Calculated properties

1. (B_Al, O_N) defect pair at the 180° domain wall parallel to (10-10) in hexagonal wurtzite AlN, IDB* zigzag wall, q = +1, defect sites (0.333, 0.667, 0) and (-0.333, 0.333, 0) in the paraelectric reference cell, 93 Å² of wall per defect, wall kept planar as it moves: r2SCAN on r2SCAN+rVV10 geometries (remark: not checked against measurements) barrier for the same area of wall without the defect 3.110 eV
2. Cu atom inserted into amorphous As2Se3, q = +1, E_F = E_g/2 above the VBM, average of the lowest-energy sites of all cells: HSE06 on r2SCAN geometries (remark: not checked against measurements; a learned potential made the glass; the guest binds to a flaw of the glass in some cells) solution energy (against a free Cu atom) -3.23 eV
3. P in place of one Ru atom 2.1 Å below the Al/Ru-terminated RuAl(110) surface: rev-vdW-DF2 height of P above the clean surface's top atoms -1.56 Å, displacement of P from the lattice site 0.74 Å, distance from P to the nearest Ru 2.30 Å, distance from P to the nearest Al 2.56 Å, Bader charge of P -0.63 e, largest displacement of a host atom 0.71 Å
4. gas-phase ion-pair formation e⁻ + SiCpF2 → SiF2⁻ + Cp⁺ + e⁻: r2SCAN-D4//ωB97X-D3(BJ) (remark: not checked against measurements) thermochemical threshold energy at 0 K 8.90 eV
5. Ni_3/ML-MoSe2 (ML = monolayer), minimum-energy piled-up or vertical arrangement: r2SCAN+rVV10 shortest Ni-Ni distance within the cluster 2.32 Å, shortest distance to a surface Se atom 2.20 Å, net Bader charge on the cluster 0.41 e, net Hirshfeld spin moment on the cluster 2.0 μB, adhesion energy against the free cluster frozen in this shape (positive if bound) 4.25 eV
6. polar Pca2₁ phase of HfO2 with 3.12 cat.% Mg and compensating vacancies on 1.56% of O sites, (001) thin film under +3% biaxial strain, one quasirandom Hf31MgO63 supercell: r2SCAN+rVV10 volume per cation site 34.59 Å³, mean polar displacement of the anions from their fluorite sites 0.229 Å, mean in-plane stress (positive if tensile) 11.3 GPa
7. amorphous Ta2O5 with 4.7 OH/nm², reaction O-H* + MoO2Cl2 → O-MoO2Cl* + HCl at a full inhibitor layer of bis(dimethylamino)dimethylsilane (bound by SiMe2(NMe2)2 + H* → SiC4H12N* + C2H7N; 3.1 per nm²), 1.27 nm² of surface per supercell: rev-vdW-DF2//r2SCAN+rVV10 (remark: not checked against measurements; one patch of a glass that a learned potential made; the separated products may be too high; the slab has a lower form) reaction energy (from the separated reactants to the separated products) 0.61 eV
8. amorphous SiO2 with 4.1 OH/nm², reaction O-H* + Ru(cymene)(chd) → O-Ru(cymene)(chd·H)* (Ru(cymene)(chd) = (1,3-cyclohexadiene)(p-cymene)ruthenium) at a full inhibitor layer of bis(dimethylamino)dimethylsilane (bound by SiMe2(NMe2)2 + H* → SiC4H12N* + C2H7N; 2.1 per nm²), less one molecule per cell,, supercell area 1.45 nm², p_gas = 10 Pa: transition-state theory on optB88-vdW//r2SCAN+rVV10 (remark: not checked against measurements; one patch of a glass that a learned potential made; the product can fall back, so it assumes a further step that takes 1 s; the reference layer relaxed to a lower form; the slab has a lower form; with estimated vibrations) log10 of the net rate per site in s⁻¹, ignoring competing reactions (150 °C) -9.4, log10 of the net rate per site in s⁻¹, ignoring competing reactions (250 °C) -10.7, log10 of the net rate per site in s⁻¹, ignoring competing reactions (350 °C) -11.6
9. Al–H bond cleavage in AlH(N(CH3)3)* to form Al(N(CH3)3)* and H* on Cu(111): harmonic transition-state theory on rev-vdW-DF2 (remark: this method missed its lab check on barriers) log10 of the forward rate constant in s⁻¹ (200 °C) 10.0, log10 of the forward rate constant in s⁻¹ (300 °C) 10.5, log10 of the forward rate constant in s⁻¹ (400 °C) 10.8, log10 of the backward rate constant in s⁻¹ (300 °C, per site at unit coverages) 11.5
10. isolated neutral Be–K atom pair, lowest-energy state found, classical scattering from the repulsive branch, as a function of c.m. collision energy: scalar-relativistic LDA (remark: not checked against measurements) momentum-transfer cross section (at 100 eV) 1.97 Å², momentum-transfer cross section (at 300 eV) 0.908 Å², momentum-transfer cross section (at 1000 eV) 0.347 Å², momentum-transfer cross section (at 3000 eV) 0.122 Å²
11. cyclo[CH(O)CHCH2CHCHCH] adsorbed on Rh(211): rev-vdW-DF2 shortest bond from adsorbate O to surface Rh 1.98 Å, shortest bond from adsorbate C to surface Rh 2.09 Å, O-C bond length within the adsorbate 1.41 Å, longest C-C bond length within the adsorbate 1.53 Å
12. reaction Ni(tmeda)* → Ni* + tmeda* on Ni-terminated δ-Ni2Si(100) (axes b < a < c), tmeda: tetramethylethylenediamine: r2SCAN+rVV10//rev-vdW-DF2 (remark: the same calculation in rev-vdW-DF2 missed its lab check) activation barrier from the adsorbed reactant 1.01 eV